First-principles data

Within DFT-r2SCAN, Mg2CdZnTe4 (P-4m2) (at 6 GPa) is found to have a lowest optical phonon at the zone centre (negative if imaginary) of 18.56 cm⁻¹, a mean electronic relative permittivity of 6.193 and a long-wavelength refractive index (mean over directions) of 2.489. Within SevenNet-l3i5 (machine-learned potential), PtNi (R-3m) is found to have a lowest optical phonon at the zone centre (negative if imaginary) of 134.9 cm⁻¹.